Simulation summary

Compound, Space group, Case, Theory, Remark, Result
ordered Y₂Te₂.₅S₀.₅, "C2/m, no. 12", -, r2SCAN+rVV10, -, shear modulus μ 22 GPa; E 55 GPa
InPtMg, "F4̄3m, no. 216", (111)-oriented surface, RPBE, -, adsorption energy of OH calculated with the RPBE functional -0.45 eV
K2PtTe2, Immm, -, r2SCAN, -, theoretical bandgap energy 1.01 eV
ordered Mg₀.₅Hg₀.₅Se, "I4̄2d, no. 122", (110)-oriented surface, r2SCAN, -, ionization potential (IP) 6.08 eV
Bi3SbS6, Pmc21, -, r2SCAN+rVV10, -, bulk modulus B 35 GPa
La₂CaSe₄, "I4̄2d, no. 122", -, r2SCAN+rVV10, -, ρ_calc 5.75 g/cm3; ΔE vs. competing phases 6 meV per atom; cohesive energy 5.41 eV atom⁻¹
NiCaTeO₆, "P312, no. 149", -, r2SCAN+U, without LO-TO splitting, maximum zone-center phonon frequency (no LO-TO splitting) 707 cm^-1
BaCu8Mg2V6O26, Pm, -, r2SCAN+U, -, largest atomic magnetic moment 0.66 μB; saturation magnetization 0.00 T; energy advantage of parallel spin alignment over the best alternative arrangement -17 meV per magnetic atom
perovskite ScLaO₃, -, -, "r2SCAN, Reuss's bound at 300 K", -, r2SCAN Reuss-averaged bulk modulus at 300 K 160.7 GPa
C₆H₆ON₂S₂, "P2₁/c, no. 14", -, r2SCAN+rVV10, -, shear modulus μ 4 GPa; E 12 GPa
CoLuB₄, "Pbam, no. 55", -, r2SCAN, -, ρ_calc 8.51 g/cm3; ΔE vs. competing phases -57 meV per atom; cohesive energy 6.27 eV atom⁻¹; electronic DOS g(EF) 0.29 per eV per atom
Zr₆C₅, "C2/m, no. 12", (101̄)-oriented surface, r2SCAN, -, specific surface energy 1.83 J m-2
V₂LaCs₃O₈, "P3̄m1, no. 164", -, r2SCAN, -, bulk modulus B 43 GPa
Np₂Ba₃O₇, "I4/mmm, no. 139", -, r2SCAN, the magnetic order is undecided, largest atomic magnetic moment 2.57 μB; saturation magnetization 0.00 T
TaHf₄N₄, "I4/m, no. 87", (001)-oriented surface, r2SCAN, -, adsorption energy of intact N₂ (r²SCAN) -2.31 eV
Sr3LaNb3O12, R3, "neutral Nb vacancy, Nb-rich", r2SCAN, -, energy of formation 12.61 eV